r²SCAN+rVV10 gives Zn substituting for Na (Zn(Na)) (site 1 of 2) in Na2SrSnCl6 in R3 (substituted fraction x = 1/8) a ΔE_sub of 3.94 eV.

r2SCAN gives Cd substituting for Ag (Cd(Ag)) (13-fold site) in Ag2Sn in P-62m (substituted fraction x = 1/18) a ΔE_sub of 0.13 eV.

optB88-vdW gives S substituting for Te (S(Te)) (next to 6 Bi) in SnGeBi2Te5 in R3m (substituted fraction x = 1/20) (remark: doubtful: it includes the strain energy of another functional's geometry) a ΔE_sub of -0.37 eV.

HSE06 predicts that S substituting for Te (S(Te)) (site 6 of 6) in Be2HgZn3Te6 in Cm (substituted fraction x = 1/18) has a ΔE_sub of -0.38 eV.

rev-vdW-DF2 predicts that In substituting for Pd (In(Pd)) (next to 4 Al and 8 Pd) in TaPd6Al in P4/mmm (substituted fraction x = 1/24) (remark: doubtful: it includes the strain energy of another functional's geometry) has a ΔE_sub of 1.09 eV.

PBEsol predicts that Ir substituting for Ta in θ-TaN in P-6m2 (1 in 18) has a ΔE_sub of 4.68 eV.

HSE06 predicts that Re substituting for Si (Re(Si)) in 1T-silicon ditelluride in P-3m1 (substituted fraction x = 1/9) (remark: doubtful: it includes the strain energy of another functional's geometry) has a ΔE_sub of 0.00 eV.

rVV10 gives Sb substituting for W (site 1 of 3) in TaW3S5Se3 in P3m1 (1 in 9) a ΔE_sub of 4.05 eV.

PET-OMat-S (machine-learned potential) gives Zn substituting for Si (Zn(Si)) (3-fold site) in Yb3Si5 in P31m (substituted fraction x = 1/15) a ΔE_sub of 0.10 eV.

LDA predicts that Hf substituting for Pd (next to 9 Pd and 5 Ti) in Ti3Pd5 in P4/mmm (1 in 20) (remark: doubtful: it includes the strain energy of another functional's geometry) has a ΔE_sub of 1.54 eV.

PET-MAD-S 1.6 (machine-learned potential) predicts that Ge substituting for Al (Ge(Al)) in NiAs-type aluminum phosphide in P63/mmc (substituted fraction x = 1/36) has a ΔE_sub of 1.67 eV.

r2SCAN predicts that Al substituting for Ge (site 1 of 5) in Sn5Ge5Si2 in P3m1 (1 in 15) (remark: doubtful) has a ΔE_sub of 0.28 eV.

PET-OMat-S (machine-learned potential) predicts that Hg substituting for Zn (Hg(Zn)) in Cd3ZnSe3Te in Pm (substituted fraction x = 1/4) has a ΔE_sub of 0.91 eV.

LDA gives Sb substituting for Te (site 1 of 4) in WSTe in P1 (1 in 8) (remark: doubtful: it includes the strain energy of another functional's geometry) a ΔE_sub of 0.93 eV.

vdW-DF-cx predicts that Au substituting for Ge (Au(Ge)) in CaIrO3-type magnesium metagermanate (substituted fraction x = 1/6) (remark: doubtful: it includes the strain energy of another functional's geometry) has a ΔE_sub of 6.37 eV.

mBEEF predicts that Se substituting for Zn (Se(Zn)) in chalcopyrite zinc silicon arsenide in I-42d (substituted fraction x = 1/10) (remark: doubtful: it includes the strain energy of another functional's geometry) has a ΔE_sub of 2.79 eV.